## CsHg2GaTe4 [I222, #23]
GGA-PBEsol results
transverse speed of sound in a polycrystal: 1.081 km/s
elastic Debye temperature: 107.4 K